First-principles data

According to transition-state theory on optB88-vdW//r2SCAN+rVV10 (no better than guessing on published processes), the initial uptake of HfCl4 after the inhibitor pyridine (100 Pa; a full layer wherever it stays) on bare Mo(110) versus amorphous SiO2 with 4.1 OH per nm² (precursor at 10 Pa) (remark: r2SCAN+rVV10 missed its lab check on sticking probabilities; first steps on ideal surfaces, not a film's selectivity; one patch of a glass that a learned potential made; the limits are for a further step that takes 1 s or no time; the slab has a lower form; this approach missed its lab check on selectivity) has a lower bound on log10(r_uptake on Mo(110) / r_uptake on SiO2) at 150 °C of -16.6, a lower bound on log10(r_uptake on Mo(110) / r_uptake on SiO2) at 250 °C of -16.7, a lower bound on log10(r_uptake on Mo(110) / r_uptake on SiO2) at 350 °C of -16.7, an orders of magnitude by which uptake on Mo(110) is faster than on SiO2 at 150 °C, upper limit of -13.0, an orders of magnitude by which uptake on Mo(110) is faster than on SiO2 at 250 °C, upper limit of -11.3 and an orders of magnitude by which uptake on Mo(110) is faster than on SiO2 at 350 °C, upper limit of -10.1.